Relaxed structures from a DFT study of In on B's site at the As core of the 30° Shockley partial in BAs (F-43m)

They can include metastable forms and reference structures, such as a clean host or a free molecule. Learned potentials proposed many of the starting structures, and made any amorphous part.

The defect in the dipole's cell (As288B287In, charge -2), relaxed in r2SCAN:
576
Lattice="18.0959 -16.6167 0.8433 17.1672 16.6167 -0.6945 0 0 13.5337" pbc="T T T"
As 10.558 7.949 -0.264
B 12.532 8.635 -0.167
B 24.264 8.635 -0.216
B 14.595 3.109 -0.062
As 14.538 5.179 -0.115
As 20.403 5.179 -0.093
B 16.49 5.866 -0.093
B 22.341 5.876 -0.138
As 16.468 7.936 -0.104
As 22.323 7.936 -0.149
B 18.421 8.62 -0.1
As 12.546 10.719 -0.144
As 18.423 10.687 -0.075
B 14.521 11.397 -0.081
B 20.371 11.367 -0.098
As 18.516 2.415 -0.022
B 20.449 3.111 -0.047
As 20.395 13.427 -0.047
As 14.566 13.472 -0.011
B 16.537 14.164 0.015
As 11.01 -0.379 0.083
B 18.607 0.343 0.063
B 10.969 -2.48 0.216
B 22.656 -2.405 0.224
As 9.083 -3.343 0.326
As 24.712 -5.849 0.382
B 9.079 -5.352 0.36
As 26.687 -3.015 0.424
As 7.1 -5.939 0.488
B 26.684 -5.126 0.473
B 5.166 -2.536 0.558
As 5.192 -0.478 0.634
B 28.706 -2.373 0.778
B 3.335 0.322 0.811
As 34.746 -0.357 0.985
B 32.839 0.351 1.03
As 3.566 2.414 1.029
B 5.572 3.138 1.105
As 28.849 -0.295 1.16
As 5.596 5.213 1.156
B 29.115 3.183 1.299
As 29.143 5.23 1.324
B 7.597 5.868 1.324
As 8.357 -0.694 1.408
B 25.256 5.912 1.441
As 25.247 7.958 1.445
B 9.574 8.67 1.392
As 9.666 2.357 1.498
As 27.181 2.522 1.488
As 11.579 5.177 1.496
As 23.326 5.195 1.54
As 13.524 7.948 1.542
As 21.438 2.422 1.646
B 11.623 3.095 1.558
B 23.362 3.129 1.583
As 17.477 5.176 1.61
B 13.541 5.87 1.557
B 19.423 5.867 1.599
As 19.401 7.934 1.588
B 15.487 8.631 1.584
B 21.349 8.624 1.556
As 15.495 10.706 1.611
As 21.348 10.688 1.576
B 17.457 11.39 1.629
B 10.039 0.293 1.732
B 21.536 0.351 1.729
As 15.588 2.413 1.658
B 17.528 3.106 1.658
As 17.495 13.465 1.692
B 19.455 14.15 1.682
As 13.788 -0.359 1.782
As 19.606 -0.347 1.761
As 25.397 -0.293 1.753
B 15.706 0.341 1.76
As 15.788 -14.175 1.862
B 17.747 -13.476 1.858
As 17.799 -11.404 1.914
B 19.763 -10.712 1.936
B 15.87 -7.945 1.945
As 15.855 -5.877 1.929
B 17.802 -5.184 1.921
As 11.931 -3.146 1.921
As 17.757 -3.113 1.869
B 13.856 -2.434 1.867
B 19.701 -2.418 1.869
B 13.918 -10.699 1.96
As 13.924 -8.637 1.974
As 19.782 -8.637 1.955
B 21.745 -7.944 1.999
As 21.739 -5.867 1.977
B 11.959 -5.216 1.971
B 23.702 -5.169 2.038
As 23.668 -3.09 1.966
B 8.135 -2.627 1.999
B 25.62 -2.355 2.023
As 25.701 -8.653 2.141
B 10.038 -7.996 2.064
As 10.033 -5.956 2.058
As 27.681 -5.849 2.21
B 6.129 -5.236 2.212
As 6.14 -3.171 2.24
B 27.165 0.57 2.175
B 29.666 -5.19 2.38
As 29.704 -3.111 2.455
B 31.705 -2.441 2.533
As 2.375 -0.37 2.514
B 0.455 0.341 2.555
As 31.891 -0.356 2.705
In 6.551 0.271 2.711
B 30.019 0.348 2.782
As 30.08 2.45 2.931
As 6.621 2.712 2.876
B 28.173 5.923 3.037
B 8.657 3.132 3.11
B 26.21 3.288 3.139
As 8.635 5.203 3.066
As 26.211 5.292 3.131
As 10.575 7.979 3.121
B 10.591 5.899 3.155
B 22.348 5.876 3.244
As 22.328 7.939 3.234
B 24.273 8.63 3.166
B 12.542 8.654 3.22
As 12.551 10.733 3.243
As 12.632 2.402 3.301
As 24.328 2.46 3.279
B 14.582 3.104 3.325
B 20.455 3.109 3.336
As 14.532 5.177 3.271
As 20.408 5.178 3.29
B 16.486 5.865 3.292
As 16.467 7.935 3.281
B 18.42 8.621 3.285
As 18.423 10.689 3.31
B 14.524 11.405 3.307
B 20.372 11.371 3.29
B 18.619 0.344 3.447
B 24.362 0.37 3.392
As 18.52 2.415 3.362
As 20.389 13.434 3.352
As 14.564 13.478 3.38
B 16.535 14.167 3.406
As 18.703 -14.183 3.536
B 16.767 -2.422 3.548
As 10.869 -0.387 3.504
As 16.687 -0.35 3.467
As 22.48 -0.335 3.459
B 12.782 0.329 3.455
B 14.847 -13.466 3.58
B 20.683 -13.486 3.565
As 14.883 -11.398 3.631
As 20.739 -11.409 3.627
B 16.833 -10.707 3.615
As 16.846 -8.637 3.634
B 18.8 -7.946 3.641
As 18.788 -5.874 3.624
B 14.874 -5.188 3.619
B 20.741 -5.181 3.648
As 14.83 -3.119 3.571
As 20.697 -3.11 3.588
B 10.946 -2.462 3.609
B 22.643 -2.405 3.611
B 22.715 -10.719 3.698
As 11.009 -8.648 3.743
As 22.735 -8.635 3.709
B 12.95 -7.949 3.676
As 12.934 -5.887 3.661
As 9.042 -3.217 3.727
B 24.712 -7.948 3.802
As 24.715 -5.852 3.765
B 9.054 -5.264 3.758
As 26.702 -3.03 3.801
As 7.102 -5.93 3.873
B 26.691 -5.135 3.855
B 5.152 -2.505 4.037
B 27.225 0.565 3.999
B 28.733 -2.391 4.14
B 3.237 0.354 4.28
As 34.737 -0.355 4.397
As 28.979 -0.319 4.421
B 32.817 0.349 4.438
As 3.548 2.434 4.415
As 5.034 -0.469 4.476
B 5.554 3.186 4.546
B 29.134 3.19 4.647
As 5.586 5.239 4.593
As 27.214 2.514 4.717
As 29.149 5.234 4.694
B 7.595 5.871 4.715
B 9.573 8.672 4.78
As 9.649 2.374 4.886
As 11.574 5.177 4.883
As 23.324 5.199 4.932
B 13.537 5.868 4.944
B 25.255 5.92 4.854
As 13.523 7.946 4.926
As 25.245 7.968 4.85
B 21.347 8.622 4.94
As 25.524 -0.279 5.013
As 15.581 2.412 5.041
As 21.435 2.423 5.037
B 11.61 3.094 4.951
B 17.524 3.105 5.04
B 23.357 3.133 4.974
As 17.475 5.175 4.993
B 19.421 5.866 4.982
As 19.4 7.933 4.971
B 15.486 8.629 4.969
As 15.497 10.703 4.995
As 21.347 10.683 4.961
B 17.457 11.389 5.014
As 7.971 -0.514 5.119
B 15.685 0.34 5.141
B 21.518 0.351 5.136
As 17.492 13.463 5.081
B 19.441 14.164 5.074
B 17.744 -13.477 5.245
As 13.754 -0.357 5.168
As 19.597 -0.347 5.161
B 9.831 0.303 5.161
As 15.783 -14.176 5.252
As 17.799 -11.404 5.298
B 13.921 -10.696 5.337
B 19.763 -10.712 5.32
As 19.783 -8.636 5.338
B 15.871 -7.944 5.328
As 15.855 -5.876 5.312
B 17.801 -5.184 5.305
As 11.91 -3.135 5.31
As 17.755 -3.114 5.254
As 23.682 -3.079 5.344
B 13.84 -2.431 5.254
B 19.698 -2.419 5.255
As 13.926 -8.635 5.355
B 21.748 -7.941 5.385
As 10.015 -5.916 5.446
As 21.743 -5.863 5.36
B 11.95 -5.203 5.357
B 23.71 -5.163 5.42
B 8.053 -2.522 5.434
B 25.646 -2.343 5.387
As 25.701 -8.65 5.532
B 10.028 -7.97 5.451
As 27.678 -5.847 5.599
B 6.127 -5.26 5.6
As 6.135 -3.214 5.648
B 29.66 -5.183 5.77
As 29.691 -3.1 5.851
B 31.686 -2.433 5.925
As 2.305 -0.352 5.94
B 6.289 0.297 5.986
B 0.42 0.353 5.972
As 31.795 -0.342 6.119
B 29.849 0.381 6.202
As 6.537 2.383 6.205
As 30.03 2.461 6.319
B 28.18 5.905 6.412
B 8.573 3.027 6.488
B 26.271 3.116 6.51
As 8.58 5.137 6.451
As 26.247 5.198 6.504
B 10.557 5.854 6.539
As 10.557 7.951 6.505
B 22.342 5.879 6.628
As 22.325 7.942 6.619
B 12.531 8.636 6.602
B 24.267 8.644 6.553
As 12.545 10.719 6.624
B 24.513 0.382 6.739
As 12.624 2.4 6.685
As 18.515 2.414 6.745
As 24.351 2.441 6.653
B 14.577 3.102 6.71
B 20.448 3.112 6.719
As 14.53 5.175 6.655
As 20.404 5.18 6.674
B 16.486 5.865 6.677
As 16.468 7.938 6.665
B 18.424 8.626 6.669
As 18.43 10.698 6.694
B 14.52 11.397 6.687
B 20.383 11.388 6.673
As 20.412 13.463 6.732
As 16.674 -0.351 6.845
As 22.563 -0.336 6.818
B 12.741 0.326 6.842
B 18.601 0.343 6.828
As 14.562 13.471 6.758
B 16.53 14.167 6.787
As 18.699 -14.175 6.925
B 16.762 -2.423 6.929
As 10.8 -0.376 6.887
B 14.824 -13.473 6.967
B 20.681 -13.473 6.953
As 14.875 -11.401 7.014
As 20.735 -11.398 7.017
B 16.829 -10.71 6.998
As 16.846 -8.638 7.016
B 18.801 -7.946 7.024
As 12.93 -5.889 7.04
As 18.79 -5.874 7.005
B 14.871 -5.19 7
B 20.745 -5.179 7.03
As 14.825 -3.121 6.95
As 20.705 -3.106 6.968
B 10.917 -2.449 6.997
B 22.658 -2.405 6.99
B 22.705 -10.687 7.099
As 11.005 -8.657 7.117
As 22.73 -8.619 7.104
B 12.947 -7.953 7.056
As 9 -3.165 7.133
B 24.71 -7.943 7.189
As 24.713 -5.848 7.152
B 9.038 -5.229 7.154
B 26.684 -5.126 7.242
As 26.687 -3.015 7.192
As 7.097 -5.927 7.264
B 5.197 -2.472 7.39
B 28.704 -2.373 7.546
As 5.295 -0.382 7.606
B 3.367 0.339 7.612
As 34.72 -0.354 7.773
B 32.821 0.353 7.809
As 3.55 2.427 7.792
As 28.846 -0.295 7.926
B 5.554 3.113 7.88
As 5.596 5.194 7.945
B 29.115 3.181 8.062
As 29.143 5.228 8.084
B 7.585 5.855 8.096
B 25.258 5.91 8.205
As 25.248 7.955 8.208
B 9.568 8.662 8.162
As 9.623 2.344 8.267
As 27.181 2.521 8.253
B 11.594 3.078 8.331
B 23.363 3.129 8.348
As 11.562 5.161 8.266
As 23.327 5.194 8.305
B 13.529 5.862 8.327
As 13.518 7.941 8.31
B 21.346 8.621 8.324
As 21.345 10.684 8.345
As 15.582 2.41 8.422
As 21.439 2.422 8.41
B 17.525 3.104 8.423
As 17.475 5.174 8.376
B 19.421 5.865 8.366
As 19.4 7.932 8.355
B 15.483 8.628 8.352
As 15.494 10.704 8.379
B 17.457 11.393 8.396
As 13.756 -0.36 8.538
As 19.61 -0.347 8.521
As 25.396 -0.294 8.52
B 15.686 0.339 8.518
B 21.538 0.351 8.492
As 17.494 13.468 8.461
B 19.453 14.163 8.452
As 15.784 -14.173 8.632
B 17.743 -13.47 8.627
As 17.759 -3.114 8.631
B 13.839 -2.433 8.633
B 19.702 -2.418 8.633
B 9.785 0.289 8.571
As 17.796 -11.4 8.683
B 13.918 -10.7 8.723
B 19.759 -10.709 8.706
As 13.925 -8.638 8.735
As 19.781 -8.634 8.724
B 15.871 -7.946 8.709
As 15.856 -5.878 8.692
As 21.738 -5.863 8.748
B 11.951 -5.207 8.736
B 17.802 -5.185 8.685
As 11.908 -3.137 8.684
As 23.668 -3.09 8.734
B 10.031 -7.981 8.821
B 21.743 -7.935 8.774
As 10.02 -5.93 8.814
B 23.702 -5.168 8.807
B 25.619 -2.355 8.791
As 25.697 -8.661 8.914
B 8.049 -2.535 8.885
B 27.163 0.57 8.942
As 27.678 -5.854 8.979
B 6.122 -5.257 8.983
As 6.13 -3.205 9.031
B 29.662 -5.194 9.148
As 29.7 -3.114 9.223
B 31.699 -2.442 9.301
As 8.067 -0.546 9.318
As 2.375 -0.357 9.285
B 0.45 0.347 9.329
B 6.249 0.321 9.275
As 31.876 -0.356 9.477
B 30.009 0.349 9.553
As 6.531 2.382 9.575
As 30.077 2.451 9.698
As 8.577 5.13 9.834
B 28.174 5.917 9.793
B 8.571 3.02 9.869
B 26.209 3.286 9.905
As 26.212 5.289 9.895
B 10.554 5.849 9.922
As 10.554 7.948 9.888
B 24.274 8.612 9.93
As 24.328 2.459 10.044
As 14.53 5.174 10.036
B 22.347 5.871 10.01
As 16.467 7.936 10.047
As 22.327 7.931 10
B 12.528 8.636 9.987
As 12.542 10.721 10.01
As 12.63 2.393 10.063
As 18.522 2.414 10.125
B 14.58 3.101 10.09
B 20.456 3.108 10.1
As 20.408 5.176 10.055
B 16.486 5.864 10.058
B 18.422 8.624 10.051
As 18.428 10.696 10.075
B 14.518 11.398 10.073
B 20.38 11.383 10.055
As 14.558 13.474 10.146
As 20.408 13.457 10.114
As 16.699 -0.351 10.215
As 22.479 -0.334 10.224
B 12.79 0.322 10.222
B 18.626 0.343 10.202
B 24.361 0.37 10.157
B 16.53 14.166 10.171
As 18.699 -14.178 10.305
B 14.844 -13.464 10.348
B 20.68 -13.482 10.334
As 14.836 -3.123 10.326
B 16.771 -2.424 10.307
As 10.869 -0.387 10.27
As 14.881 -11.396 10.398
As 20.735 -11.407 10.397
B 16.831 -10.705 10.383
As 16.845 -8.636 10.4
B 12.952 -7.954 10.436
B 18.799 -7.944 10.408
As 12.938 -5.892 10.417
As 18.787 -5.873 10.39
B 14.877 -5.191 10.38
B 20.739 -5.177 10.415
As 20.697 -3.108 10.354
B 10.935 -2.47 10.384
B 22.643 -2.403 10.377
B 22.713 -10.723 10.466
As 11.012 -8.659 10.492
As 22.734 -8.638 10.479
As 24.713 -5.854 10.533
B 9.06 -5.297 10.538
As 9.037 -3.259 10.514
B 24.709 -7.951 10.571
As 7.104 -5.956 10.637
B 26.688 -5.136 10.623
As 26.7 -3.031 10.569
B 5.19 -2.477 10.757
B 27.222 0.565 10.767
B 28.731 -2.392 10.908
As 5.26 -0.375 10.907
B 3.353 0.338 10.998
As 34.727 -0.355 11.157
As 28.974 -0.319 11.19
B 32.809 0.35 11.203
As 3.551 2.425 11.177
B 5.558 3.104 11.264
As 5.598 5.186 11.327
B 29.133 3.191 11.413
As 27.212 2.514 11.485
As 29.148 5.234 11.459
B 7.585 5.851 11.479
B 9.567 8.662 11.546
As 9.644 2.344 11.649
As 11.567 5.161 11.647
B 25.255 5.911 11.621
As 25.248 7.955 11.615
B 11.611 3.079 11.712
B 23.357 3.13 11.74
As 23.323 5.195 11.699
B 13.533 5.862 11.708
B 19.422 5.863 11.746
As 13.519 7.94 11.691
As 19.399 7.929 11.736
B 15.484 8.626 11.734
B 21.345 8.613 11.704
As 21.343 10.672 11.724
As 25.521 -0.278 11.781
As 15.592 2.412 11.802
As 21.434 2.422 11.804
B 17.531 3.106 11.804
As 17.478 5.175 11.757
As 15.495 10.7 11.76
B 17.456 11.387 11.778
As 17.493 13.461 11.84
B 19.445 14.157 11.831
As 13.818 -0.362 11.903
As 19.597 -0.347 11.926
B 15.726 0.339 11.889
B 21.518 0.35 11.902
As 15.781 -14.175 12.019
B 17.744 -13.474 12.013
As 17.757 -3.114 12.018
B 13.863 -2.437 12.011
B 19.698 -2.418 12.021
B 9.899 0.291 11.965
As 17.796 -11.402 12.066
B 13.92 -10.696 12.104
B 19.761 -10.712 12.088
As 13.926 -8.636 12.12
As 19.781 -8.635 12.106
B 15.871 -7.944 12.094
B 21.745 -7.938 12.148
As 15.856 -5.877 12.077
As 21.741 -5.861 12.125
B 11.964 -5.224 12.117
B 17.801 -5.184 12.071
As 11.938 -3.154 12.061
As 23.681 -3.078 12.111
B 10.043 -8.013 12.205
As 10.043 -5.98 12.191
B 23.708 -5.162 12.186
B 8.077 -2.639 12.237
B 25.644 -2.342 12.154
As 25.697 -8.664 12.296
B 6.124 -5.283 12.348
As 27.675 -5.853 12.365
As 6.127 -3.243 12.385
As 8.108 -0.61 12.413
B 29.657 -5.188 12.536
As 29.69 -3.103 12.617
B 6.258 0.284 12.585
B 31.685 -2.434 12.691
As 2.348 -0.361 12.655
B 0.45 0.348 12.696
As 31.794 -0.342 12.885
B 29.848 0.383 12.969
As 6.548 2.362 12.959
As 30.029 2.464 13.087
As 8.582 5.13 13.215
B 28.182 5.898 13.182
B 8.587 3.016 13.252
B 26.27 3.116 13.278
As 26.246 5.197 13.274
B 10.561 5.851 13.303
As 12.653 2.404 13.443
As 24.35 2.441 13.421
B 24.51 0.382 13.507
As 16.685 -0.352 13.612
As 22.559 -0.335 13.587
B 12.88 0.335 13.571
As 18.707 -14.179 13.687
B 14.823 -13.472 13.734
B 20.69 -13.483 13.722
As 14.836 -3.123 13.716
As 20.703 -3.105 13.736
B 16.769 -2.424 13.696
As 14.873 -11.4 13.782
As 20.738 -11.406 13.779
B 16.828 -10.71 13.766
B 22.71 -10.704 13.837
As 16.844 -8.637 13.784
B 12.95 -7.959 13.824
B 18.8 -7.946 13.791
As 12.937 -5.896 13.808
As 18.789 -5.873 13.773
B 14.875 -5.192 13.768
B 20.744 -5.179 13.797
As 11.011 -8.67 13.887
As 22.732 -8.628 13.854
B 24.709 -7.945 13.95
